At the r2SCAN+rVV10//rev-vdW-DF2 level, the reaction cyclo[CCH(O)CH2CH2CCHCH2CH]* → CCHCH2CHCCH2CH2CHO* on Ru(0001) (remark: not checked against measurements) shows a reaction energy for separately adsorbed reactants and products of -0.80 eV.